Simulation summary

Formula; Symmetry; System; Theory; Remark; Formation energy E_f [eV]
AlRu6Zr5; Immm; neutral V_Zr center (site 1 of 3), 24-atom host supercell, chemical potentials taken from the elemental phases; rev-vdW-DF2; doubtful: it includes the strain energy of another functional's geometry; 4.78
ordered Cs0.75K0.25Cl; Cmmm; neutral V_Cs center (site 2 of 2), 32-atom host supercell, chemical potentials taken from the elemental phases; GGA-PBEsol; -; 5.25